In₅Ir₂Ba in Immm, #71 by r2SCAN => density of states within about 0.2 eV of the Fermi level 0.478 states/eV per atom
Cu₃Ir₂ in R3̄m, #166 by r2SCAN+SOC => density of states within about 0.2 eV of the Fermi level 0.622 states/eV per atom
Zn₂AuMg in I4/mmm, #139 by r2SCAN => density of states within about 0.2 eV of the Fermi level 0.194 states/eV per atom, mean Fermi velocity 11.26 10⁵ m/s
CuRu₄Ti₅ in P4/m, #83, (101)-oriented surface, film thickness 11.1 Å by HISS => density of states within about 0.2 eV of the Fermi level 0.455 states/eV per atom